{"formula": "Pb2Ti3O8 (110)", "sg": "#12", "case": "10.6 Å slab", "xc": "r2SCAN+rVV10", "surface energy σ [J/m2]": 0.76}
{"formula": "wurtzite HgSe", "sg": "P63mc", "xc": "DFT (r2SCAN)", "remark": "doubtful: two programs disagree under PBEsol", "length of lattice vector a [Å]": 4.378, "c lattice constant [Å]": 7.163}